First-principles data

ZnTe (F-43m) with In on 1.56% of the Zn sites (2.8×10²⁰ cm⁻³), periodic array of neutral dopants, at the undoped r2SCAN+rVV10 lattice, site symmetry -43m / DFT (r2SCAN) (remark: not checked against measurements) / average distance from In to its nearest neighbors: 2.893 angstrom / off-centre displacement of indium: 0.00 angstrom / net magnetic moment per dopant: 0.91 μ_B / average distance from the original host atom to its nearest neighbors before substitution: 2.633 angstrom